Computed values

According to r2SCAN+rVV10, Ru_5/β-Mo2N(001) (bare surface) (lowest total energy among the structures sampled, no cluster-surface reaction) (remark: this method missed its lab check; the slab's magnetism may be an artefact) has an excess energy per atom relative to the bulk metal of 1.25 eV and an average binding energy per atom of the supported cluster, free-atom reference (positive = bound) of 5.42 eV. According to rev-vdW-DF2, a cluster of 6 Pt atoms on Si(111) with each top Si atom bonded to one CH3 (lowest total energy among the structures sampled, no cluster-surface reaction) (remark: the same calculation in r2SCAN+rVV10 missed its lab check; a larger cell may hold a lower, longer shape; rests on an intact structure that is metastable against reacting with the surface) has an excess energy per atom relative to the bulk metal of 2.38 eV, a reaction energy for dissociation into adsorbed fragments of 4 and 2 atoms of 3.63 eV and a reaction energy for dissociation into adsorbed fragments of 3 and 3 atoms of 1.65 eV. At the PBEsol level, Ru_2 cluster on the clean InP(110) surface (minimum-energy geometry found, adsorbate–surface reaction allowed) (remark: the same calculation in r2SCAN+rVV10 missed its lab check; may include a change of the surface itself; an atom lies within the surface; it reacts with the surface, and a lower structure may well be missing) shows an excess energy per atom relative to the bulk metal of 1.23 eV and an average binding energy per atom of the supported cluster, free-atom reference (positive = bound) of 6.53 eV. According to RPBE, a 3-atom Ti cluster on bare TiN(111), ending in Ti (lowest form found, unreacted with the surface) (remark: the same calculation in r2SCAN+rVV10 missed its lab check; the slab's magnetism may be an artefact) has an excess energy per atom relative to the bulk metal of 0.35 eV and an average binding energy per atom of the supported cluster, free-atom reference (positive = bound) of 4.46 eV. At the rev-vdW-DF2 level, a 6-atom Ru cluster on α-cristobalite SiO2(101) with 4.9 Si-CH3 per nm² (lowest form found, unreacted with the surface) (remark: the same calculation in r2SCAN+rVV10 missed its lab check; the program warned about an electronic state) shows an excess energy per atom relative to the bulk metal of 3.20 eV and an average binding energy per atom of the supported cluster, free-atom reference (positive = bound) of 3.96 eV. At the r2SCAN+rVV10 level, 3-atom Mo cluster on a free-standing MoS2 monolayer with 1/16 of the top-layer S atoms removed (lowest total energy among the structures sampled, no cluster-surface reaction) (remark: this method missed its lab check; rests on an intact structure that is metastable against reacting with the surface; the flat form isn't level) shows an excess energy per atom relative to the bulk metal of 2.51 eV and an average binding energy per atom of the supported cluster, free-atom reference (positive = bound) of 3.48 eV. At the PBEsol level, a 4-atom platinum nucleus on the clean monoclinic HfO2(-111) surface (lowest total energy among the structures sampled, no cluster-surface reaction) (remark: the same calculation in r2SCAN+rVV10 missed its lab check; a cluster changed between flat and heaped in this method) shows an excess energy per atom relative to the bulk metal of 1.71 eV and a reaction energy for dissociation into adsorbed fragments of 2 and 2 atoms of 2.92 eV. At the PBEsol level, a 3-atom W cluster on monolayer WSe2 (lowest form found, unreacted with the surface) (remark: the same calculation in r2SCAN+rVV10 missed its lab check) shows an excess energy per atom relative to the bulk metal of 4.69 eV and an average binding energy per atom of the supported cluster, free-atom reference (positive = bound) of 4.46 eV. According to PBEsol, a 2-atom Ru cluster on bare distorted cubic TaN(100) (lowest total energy among the structures sampled, no cluster-surface reaction) (remark: the same calculation in r2SCAN+rVV10 missed its lab check; a soft, vacancy-free slab, unlike the real crystal) has an excess energy per atom relative to the bulk metal of 2.03 eV and an average binding energy per atom of the supported cluster, free-atom reference (positive = bound) of 5.74 eV. According to r2SCAN+rVV10, Ru_2 supported on β-Si3N4 (10-10) with 4.5 NH2 per nm² and 4.5 NH per nm² (lowest total energy among the structures sampled, no cluster-surface reaction) (remark: this method missed its lab check; may include a change of the surface itself) has an excess energy per atom relative to the bulk metal of 4.09 eV and an average binding energy per atom of the supported cluster, free-atom reference (positive = bound) of 2.58 eV. At the PBEsol level, a 4-atom tungsten nucleus on the clean α-MoO3(010) surface (lowest total energy among the structures sampled, no cluster-surface reaction) (remark: the same calculation in r2SCAN+rVV10 missed its lab check; an atom lies within the surface; a larger cell may hold a lower, longer shape; rests on an intact structure that is metastable against reacting with the surface) shows an excess energy per atom relative to the bulk metal of 1.31 eV, an average binding energy per atom of the supported cluster, free-atom reference (positive = bound) of 7.84 eV and a reaction energy for dissociation into adsorbed fragments of 2 and 2 atoms of -0.18 eV. According to PBEsol, a cluster of 3 Ir atoms on a MoSe2 monolayer (lowest total energy among the structures sampled, no cluster-surface reaction) (remark: the same calculation in r2SCAN+rVV10 missed its lab check) has an excess energy per atom relative to the bulk metal of 3.58 eV and an average binding energy per atom of the supported cluster, free-atom reference (positive = bound) of 4.80 eV. According to r2SCAN+rVV10, a 6-atom Zn cluster on Ru(0001) (lowest form found, unreacted with the surface) (remark: this method missed its lab check; a larger cell may hold a lower, longer shape) has an excess energy per atom relative to the bulk metal of -0.54 eV, an average binding energy per atom of the supported cluster, free-atom reference (positive = bound) of 2.23 eV, a reaction energy for dissociation into adsorbed fragments of 4 and 2 atoms of 0.66 eV and a reaction energy for dissociation into adsorbed fragments of 3 and 3 atoms of 0.59 eV. At the r2SCAN+rVV10 level, a 2-atom Rh cluster on bare Si0.5Ge0.5(100), with buckled dimers (p(2×2)) (minimum-energy geometry found, adsorbate–surface reaction allowed) (remark: this method missed its lab check; an atom lies within the surface; it reacts with the surface, and a lower structure may well be missing) shows an excess energy per atom relative to the bulk metal of 0.42 eV and an average binding energy per atom of the supported cluster, free-atom reference (positive = bound) of 5.37 eV. According to rev-vdW-DF2, Ag_4 on clean Ge(100)-p(2×2) with buckled dimers (lowest total energy among the structures sampled, no cluster-surface reaction) (remark: the same calculation in r2SCAN+rVV10 missed its lab check) has an excess energy per atom relative to the bulk metal of 0.42 eV, an average binding energy per atom of the supported cluster, free-atom reference (positive = bound) of 2.35 eV and a reaction energy for dissociation into adsorbed fragments of 2 and 2 atoms of 0.50 eV. According to r2SCAN+rVV10, a 2-atom Pd cluster on bare NiSi(010), in the setting Pnma, whose b is the shortest axis (minimum-energy geometry found, adsorbate–surface reaction allowed) (remark: this method missed its lab check; may include a change of the surface itself; it reacts with the surface, and a lower structure may well be missing; this method wrongly makes the bulk metal magnetic; the thin slab distorts; the surface is metastable, as it has a lower form) has an excess energy per atom relative to the bulk metal of -0.92 eV. According to PBEsol, a 3-atom ruthenium nucleus on the clean monoclinic ZrO2(-111) surface (lowest total energy among the structures sampled, no cluster-surface reaction) (remark: the same calculation in r2SCAN+rVV10 missed its lab check; a cluster changed between flat and heaped in this method; its magnetic state differs between methods; the flat form isn't level) has an excess energy per atom relative to the bulk metal of 3.12 eV and an average binding energy per atom of the supported cluster, free-atom reference (positive = bound) of 4.65 eV. According to rev-vdW-DF2, Ru_2 on hydroxylated α-Al2O3(0001) (15.3 bridging OH nm⁻²) (lowest total energy among the structures sampled, no cluster-surface reaction) (remark: the same calculation in r2SCAN+rVV10 missed its lab check) has an excess energy per atom relative to the bulk metal of 4.43 eV and an average binding energy per atom of the supported cluster, free-atom reference (positive = bound) of 2.73 eV. At the r2SCAN+rVV10 level, a cluster of 3 Co atoms on graphene (lowest total energy among the structures sampled, no cluster-surface reaction) (remark: this method missed its lab check; the reference is hcp Co, though this method puts fcc lower) shows an excess energy per atom relative to the bulk metal of 2.84 eV. According to PBEsol, Mo_5 cluster on the clean RuO2(110) surface (lowest total energy among the structures sampled, no cluster-surface reaction) (remark: the same calculation in r2SCAN+rVV10 missed its lab check; a larger cell may hold a lower, longer shape; rests on an intact structure that is metastable against reacting with the surface; the slab's magnetism may be an artefact) has an excess energy per atom relative to the bulk metal of 0.76 eV and an average binding energy per atom of the supported cluster, free-atom reference (positive = bound) of 6.36 eV. According to r2SCAN+rVV10, a 2-atom gold cluster supported on monolayer HfS2 in the 1T phase (lowest total energy among the structures sampled, no cluster-surface reaction) (remark: this method missed its lab check) has an excess energy per atom relative to the bulk metal of 1.84 eV and an average binding energy per atom of the supported cluster, free-atom reference (positive = bound) of 1.98 eV. According to r2SCAN+rVV10, cobalt cluster containing 3 atoms, supported on aluminum(111) (lowest total energy among the structures sampled, no cluster-surface reaction) (remark: this method missed its lab check; rests on an intact structure that is metastable against reacting with the surface; the reference is hcp Co, though this method puts fcc lower) has an excess energy per atom relative to the bulk metal of 1.15 eV. According to r2SCAN+rVV10, Pd_3 cluster on the clean GaN(10-10) surface (lowest total energy among the structures sampled, no cluster-surface reaction) (remark: this method missed its lab check; this method wrongly makes the bulk metal magnetic) has an excess energy per atom relative to the bulk metal of 1.15 eV. At the rev-vdW-DF2 level, a 3-atom tungsten cluster supported on monolayer PtSe2 in the 1T phase (lowest total energy among the structures sampled, no cluster-surface reaction) (remark: the same calculation in r2SCAN+rVV10 missed its lab check; rests on an intact structure that is metastable against reacting with the surface; the flat form isn't level) shows an excess energy per atom relative to the bulk metal of 3.74 eV and an average binding energy per atom of the supported cluster, free-atom reference (positive = bound) of 4.99 eV. According to r2SCAN+rVV10, Co_2 cluster on the clean NiAl(110) surface (lowest total energy among the structures sampled, no cluster-surface reaction) (remark: this method missed its lab check; the reference is hcp Co, though this method puts fcc lower) has an excess energy per atom relative to the bulk metal of 1.22 eV. According to r2SCAN+rVV10, Pd_5 on bare β-Mo2N-type tetragonal W2N(001) (lowest total energy among the structures sampled, no cluster-surface reaction) (remark: this method missed its lab check; the slab's magnetism may be an artefact; this method wrongly makes the bulk metal magnetic; the surface is metastable, as it has a lower form) has an excess energy per atom relative to the bulk metal of -0.38 eV.